CoFe (Cmmm), (010) surface, 6.1 Å film
functional: DFT-PBE
work function: 4.85 eV

BC15, 2D slab, intermediate pair configuration
functional: WC
remark: doubtful
work function: 5.32 eV

PbGeCSi (R3m), (11-20) surface, 7.7 Å film
functional: DFT-PBEsol
work function: 4.25 eV

MgIr2Si (Fm-3m), (110) surface, 4.2 Å film
functional: optB88-vdW
work function: 4.62 eV

HfSeTe, neutral Te vacancy defect in a sheet, with +2% equibiaxial in-plane strain applied to a 36-atom cell
functional: DFT-PBEsol
remark: doubtful
work function: 4.70 eV

hcp Ru (P63/mmc), (0001) surface, 6.4 Å film
functional: DFT-r2SCAN
work function: 4.98 eV
measured: work function 5.4 eV (hcp, single crystal, (0001) face)

rock-salt LuS (Fm-3m), (110) surface, 5.6 Å film
functional: DFT-PBE
work function: 2.60 eV

NbS2 (P63/mmc), sheet, 2 layers
functional: WC
work function: 6.21 eV

trigonal tellurium (0001) surface (P3_221), 21.8-Å-thick slab
functional: DFT (LDA)
work function: 4.74 eV
measured: Te (hexagonal, P3121): work function 4.95 eV

Co3Si2 (11-20) surface (P-6m2), 5.6-Å-thick slab
functional: DFT (LDA)
remark: doubtful
work function: 5.23 eV

iridium, slab model of the (001) surface, thickness ≈ 10 Å, Co substituted for the outermost Ir
functional: DFT-PBEsol
work function: 4.49 eV

titanium monosilicide, slab model of the (100) surface, with a thickness of about 7 Å
functional: DFT-PBEsol
work function: 3.97 eV

ordered Hf0.5Ti0.5N (010) surface (Pmmn), 6.6-Å-thick slab
functional: DFT (LDA)
work function: 2.68 eV

arsenopyrite iron arsenide sulfide (001) surface, 10.7-Å-thick slab
functional: DFT-PBE
remark: doubtful
work function: 4.83 eV

BaAl4 (100) surface (I4/mmm), 4.6-Å-thick slab
functional: DFT-PBE
work function: 3.41 eV

LiRuGa2 (110) surface (Fm-3m), 4.3-Å-thick slab
functional: DFT-PBE
work function: 3.81 eV

ordered NiGe0.5Si0.5 (010) surface (P2_1/m), 5.1-Å-thick slab
functional: DFT-PBE
work function: 4.56 eV

trisilver tetroxide (010) surface (P2_1/c), 13.8-Å-thick slab
functional: r²SCAN+D3(BJ)
work function: 6.22 eV

vanadium(IV) sulfide (P6_3/mmc), 2D slab, 1-layer
functional: DFT (LDA)
remark: doubtful
work function: 6.26 eV

ordered NbAs0.5P0.5 (010) surface (Imm2), 5.1-Å-thick slab
functional: RPBE
work function: 4.26 eV

TiNbRu2, slab model of the (110) surface, with a thickness of about 9 Å
functional: DFT-PBE
work function: 4.42 eV

corundum-type V2O3 (R-3c), (0001) surface, 4.8 Å film
functional: DFT-PBE
work function: 3.23 eV
measured: V2O3 (R-3c): work function 4.9 eV (average for clean surface)

dimolybdenum nitride (10-11) surface (R-3m), 9.8-Å-thick slab
functional: DFT-PBE
work function: 3.98 eV
measured: Mo2N (phase not stated): work function 5.33 eV

yttrium monochloride (R-3m), 2D slab, 1-layer
functional: DFT (LDA)
work function: 4.90 eV